formula	functional	W-F bond length in the transition state (breaking bond) [angstrom]	transition-state F–B distance for the bond being formed [angstrom]	magnitude of the TS imaginary frequency with the slab atoms held fixed [1/cm]	net charge on the adsorbate at the saddle point (Bader partitioning) [e]	ZPE difference between transition state and initial state [eV]
surface step WOF$_4$* + B* → WOF$_3$* + BF* on the (110) face of tungsten	rev-vdW-DF2	2.00	1.96	269	-2.16	-0.04